Crystal & Symmetry & Functional & Remark & Result \\
\hline
LaBa3 & Fm-3m & AM05 & - & elastic tensor component C44 14.15 GPa; Voigt-Reuss-Hill Poisson ratio ν_VRH 0.186; speed of sound (longitudinal, polycrystalline) 2.369 km/s; transverse wave speed cT in a polycrystalline solid 1.471 km/s; ΘD (elastic) 129.8 K \\
Bi2STeI2 & P3m1 & PET-MAD-S 1.6+D3(BJ) (machine-learned potential) & - & elastic tensor component C44 8.25 GPa; Voigt-Reuss-Hill Poisson ratio ν_VRH 0.270 \\
ZrHfSn & P4/nmm & PET-MAD-S 1.6 (machine-learned potential) & - & elastic tensor component C44 56.84 GPa; Voigt-Reuss-Hill Poisson ratio ν_VRH 0.300 \\
HfZrTiSe6 & P312 & rVV10 & - & elastic tensor component C44 11.50 GPa; Voigt-Reuss-Hill Poisson ratio ν_VRH 0.243 \\
Ag3LiS2 & R-3m & r2SCAN & doubtful: it relaxed to a cell whose proportions differ from the given one's by over 8% & elastic tensor component C44 1.65 GPa \\
Sr2GeN2F2 & P-3m1 & PET-MAD-S 1.6 (machine-learned potential) & - & elastic tensor component C44 2.83 GPa; Voigt-Reuss-Hill Poisson ratio ν_VRH 0.415 \\
BiInNa2Cl6 & R3 & SevenNet-l3i5 (machine-learned potential) & - & elastic tensor component C44 6.29 GPa; Voigt-Reuss-Hill Poisson ratio ν_VRH 0.347; speed of sound (longitudinal, polycrystalline) 2.599 km/s; transverse wave speed cT in a polycrystalline solid 1.258 km/s; ΘD (elastic) 134.4 K \\
Ga2PdV & P4/mmm & PET-OMat-S (machine-learned potential) & - & elastic tensor component C44 61.14 GPa; Voigt-Reuss-Hill Poisson ratio ν_VRH 0.356; speed of sound (longitudinal, polycrystalline) 4.803 km/s; transverse wave speed cT in a polycrystalline solid 2.271 km/s; ΘD (elastic) 311.2 K \\
ordered KTaSe0.5S1.5 & P3m1 & PET-OMat-S (machine-learned potential) & - & elastic tensor component C44 40.12 GPa; Voigt-Reuss-Hill Poisson ratio ν_VRH 0.246; speed of sound (longitudinal, polycrystalline) 4.606 km/s; transverse wave speed cT in a polycrystalline solid 2.673 km/s; ΘD (elastic) 320.8 K \\
ordered Sc0.5In0.25Al0.25N & R-3m & PET-MAD-S 1.6 (machine-learned potential) & - & elastic tensor component C44 117.5 GPa; Voigt-Reuss-Hill Poisson ratio ν_VRH 0.244; speed of sound (longitudinal, polycrystalline) 8.381 km/s; transverse wave speed cT in a polycrystalline solid 4.877 km/s; ΘD (elastic) 727.4 K \\
GaPbTlF6 & P3 & PET-MAD-S 1.6 (machine-learned potential) & - & elastic tensor component C44 12.69 GPa; Voigt-Reuss-Hill Poisson ratio ν_VRH 0.220; speed of sound (longitudinal, polycrystalline) 2.145 km/s; transverse wave speed cT in a polycrystalline solid 1.285 km/s; ΘD (elastic) 169.5 K \\
Au2Co4MnMgN2 & I4/mmm & PET-OMat-S (machine-learned potential) & - & elastic tensor component C44 61.29 GPa; Voigt-Reuss-Hill Poisson ratio ν_VRH 0.297; speed of sound (longitudinal, polycrystalline) 5.114 km/s; transverse wave speed cT in a polycrystalline solid 2.747 km/s; ΘD (elastic) 400.0 K \\